{"compound": "amorphous GaZnO_x (Ga/Zn = 1/2)", "system": "O atom (bonded to 2 Ga and 1 Zn at 1.84 to 1.95 Å), defect-free quenched configuration #7", "method": "r2SCAN meta-GGA", "remark": "such values missed their lab check; a learned potential made the glass", "quadrupole coupling C_Q of ¹⁷O [MHz]": 4.52, "field-gradient asymmetry η": 0.46}
{"compound": "the gas-phase dissociative ionization e⁻ + Hf(NMe2)3(OSiH3) → Hf(NMe2)2(OSiH3)⁺ + NMe2 + 2 e⁻", "method": "ωB97M-V//ωB97X-D3(BJ)", "remark": "not checked against measurements", "thermochemical threshold energy at 0 K [eV]": 9.78}
{"compound": "zirconium volume diffusion in crystalline fcc aluminum", "method": "RPBE", "remark": "the same calculation in r2SCAN missed its lab check", "migration barrier of the pair of substitutional Zr and a vacancy on Al sites [eV]": 1.23}
{"compound": "w-AlN", "system": "pair made of interstitial nitrogen and hydrogen in an interstitial position (Nᵢ–Hᵢ), charge +1, C1 symmetry, local vibrational mode: the 2nd highest of 4, a bend or wag of H across its bond to N", "method": "PBEsol at r2SCAN's lattice", "harmonic wavenumber [cm-1]": 1476}
{"compound": "Nb5 cluster on Pt(111)", "system": "unreacted adsorbed state", "method": "RPBE", "remark": "the same calculation in r2SCAN+rVV10 missed its lab check", "energy of the heaped or upright form less the flat-lying form [eV]": 0.78}
{"compound": "intermetallic Al₃Sc", "space_group": "Pm3̄m, cubic", "system": "osmium dopant on a scandium site (Os_Sc)", "method": "optB86b-vdW on r2SCAN geometries", "remark": "not checked against measurements", "solution energy (against bulk Os and bulk Sc) [eV]": 2.40}
{"compound": "W", "space_group": "Im-3m", "system": "ordered alloy with Mg on 1 of 16 W sites, neutral W15Mg cell of symmetry Pm-3m, in tension along [100], other stresses relaxed", "method": "r2SCAN meta-GGA", "volume change (at 15% tensile strain) [%]": 4.9, "volume change (at 17.5% tensile strain) [%]": 5.2, "volume change (at 20% tensile strain) [%]": 5.2}
{"compound": "Ti at the Σ3 (111)[1-10] symmetric tilt grain boundary in bcc Mo", "system": "substituting for Mo 1.9 Å from the boundary plane, one solute atom per 0.69 nm²", "method": "r2SCAN meta-GGA", "remark": "this method missed its lab check", "segregation energy from a substitutional site in bulk Mo (negative if bound) [eV]": 0.12}